First-principles data

At the r2SCAN on r2SCAN+rVV10 geometries level, a slab model of the orthorhombic Pca21 ZrO2 (101) surface (free-standing, 7 cation layers) (bare slab, polar direction along c) (remark: not checked against measurements) shows a relative energy of the parent bulk polymorph, referenced to bulk monoclinic P21/c of 50.0 meV per cation. According to HSE06 on r2SCAN+rVV10 geometries, a slab model of the orthorhombic Pca21 HfO2 (011) surface (free-standing, 8 cation layers) (polar c axis, 1 O adsorbed as peroxide per 37 Å² cell on each surface) (remark: not checked against measurements) has a relative energy of the parent bulk polymorph, referenced to bulk monoclinic P21/c of 72.4 meV per cation. According to r2SCAN+rVV10, a slab model of the orthorhombic Pca21 Hf0.5Zr0.5O2 (011) surface (free-standing, 8 cation layers) (polar axis along c, alternating Hf and Zr planes, 3 HF adsorbed per 37 Å² surface cell on each side) (remark: not checked against measurements) has a relative energy of the parent bulk polymorph, referenced to bulk monoclinic P21/c of 38.7 meV per cation.